At the r2SCAN with semicore states level, an In atom (bonded to 4 O at 2.03 to 2.11 Å) in amorphous InGaZnO4 (defect-free, quenched sample 4) (remark: such values missed their lab check, which had only other elements; a learned potential made the glass) shows a quadrupole coupling C_Q of ¹¹⁵In of 241 MHz.